Ta on Si's site in zinc-blende SiGe [F-43m] (an ordered alloy, charge -1, spin 1, about Td symmetry, nucleus: Si with 4 Ge at 2.39 to 2.40 Å, 3.96 Å from the atom with the most spin, mean of 12 alike) was studied in HSE06 (remark: the isotropic part lacks core polarization), where its principal ²⁹Si hyperfine value (smallest in size) equals -25.1 MHz, its principal ²⁹Si hyperfine value (middle in size) equals -25.2 MHz and its principal ²⁹Si hyperfine value (largest in size) equals -27.4 MHz.
The complex formed by a C antisite on the Si site and a H interstitial in 3C-SiC (3C polytype, charge 0, spin 1/2, about C3v symmetry, nucleus: Si with 4 C at 1.87 to 1.95 Å, 3.06 Å from the atom with the most spin, mean of 6 alike) was studied in HSE06 (remark: the isotropic part lacks core polarization), where its principal ²⁹Si hyperfine value (smallest in size) equals -9.11 MHz, its principal ²⁹Si hyperfine value (middle in size) equals -9.80 MHz and its principal ²⁹Si hyperfine value (largest in size) equals -15.2 MHz.